Calculations on Ga2IrZr2 in P4/mbm, #127 with DFT (r2SCAN) yield a Ga–Ga nearest-neighbor distance of 2.48 angstrom, an Ir–Ga nearest-neighbor distance of 2.57 angstrom and a Zr–Ga nearest-neighbor distance of 2.71 angstrom.

Calculations on CrLi5O4 in P2/m, #10 with r2SCAN+U yield a Li–O nearest-neighbor distance of 1.82 angstrom and a Cr–O nearest-neighbor distance of 2.03 angstrom.

Calculations on CuTl2NaF8 in P-1, #2 with DFT (r2SCAN) yield a Cu–F nearest-neighbor distance of 1.87 angstrom, a Na–F nearest-neighbor distance of 2.21 angstrom and a Tl–F nearest-neighbor distance of 2.25 angstrom.

With DFT (r2SCAN), we obtain for barite-type CaSO4 in Pnma a S–O nearest-neighbor distance of 1.46 angstrom and a Ca–O nearest-neighbor distance of 2.31 angstrom.

Calculations on ZrCu3Se4 in Amm2, #38 with DFT (r2SCAN) yield a Cu–Se nearest-neighbor distance of 2.36 angstrom and a Zr–Se nearest-neighbor distance of 2.62 angstrom.

With DFT (r2SCAN), we obtain for Zr3TiZn2 in Cmmm a Zr–Zn nearest-neighbor distance of 2.85 angstrom and a Zr–Ti nearest-neighbor distance of 2.90 angstrom.

With DFT (r2SCAN), we obtain for AgPtHf4 in P4/mmm, #123 a Hf–Pt nearest-neighbor distance of 2.86 angstrom and a Hf–Ag nearest-neighbor distance of 3.00 angstrom.

Calculations on Sr5Ge3F in I4/mcm with DFT (r2SCAN) yield a Sr–F nearest-neighbor distance of 2.48 angstrom, a Ge–Ge nearest-neighbor distance of 2.55 angstrom and a Sr–Ge nearest-neighbor distance of 3.29 angstrom.

With r2SCAN+rVV10, we obtain for Al2InRbI8 in P-3, #147 an Al–I nearest-neighbor distance of 2.54 angstrom, an In–I nearest-neighbor distance of 3.41 angstrom and a Rb–I nearest-neighbor distance of 4.24 angstrom.

Calculations on Mn5MoTi4 in P4/mmm, #123 with DFT (r2SCAN) yield a Mo–Mn nearest-neighbor distance of 2.56 angstrom and a Ti–Mn nearest-neighbor distance of 2.57 angstrom.

With r2SCAN+rVV10, we obtain for KSb in P2_1/c, #14 a Sb–Sb nearest-neighbor distance of 2.85 angstrom and a K–Sb nearest-neighbor distance of 3.51 angstrom.

With DFT (r2SCAN), we obtain for GaPdCa in Pbcm, #57 a Pd–Ga nearest-neighbor distance of 2.59 angstrom and a Ca–Pd nearest-neighbor distance of 2.91 angstrom.

Calculations on Ga3V4 in I4/mmm, #139 with DFT (r2SCAN) yield a V–V nearest-neighbor distance of 2.61 angstrom and a V–Ga nearest-neighbor distance of 2.65 angstrom.

Calculations on NaAlVCl6 in P-31c with r2SCAN+U yield an Al–Cl nearest-neighbor distance of 2.34 angstrom, a V–Cl nearest-neighbor distance of 2.49 angstrom and a Na–Cl nearest-neighbor distance of 2.82 angstrom.

Calculations on Ga5FeLa3 in P-62m, #189 with DFT (r2SCAN) yield a Fe–Ga nearest-neighbor distance of 2.77 angstrom, a Ga–Ga nearest-neighbor distance of 2.87 angstrom and a La–Fe nearest-neighbor distance of 2.97 angstrom.

Calculations on Y6Pt2Al in Immm with DFT (r2SCAN) yield an Y–Pt nearest-neighbor distance of 2.76 angstrom and an Y–Al nearest-neighbor distance of 3.10 angstrom.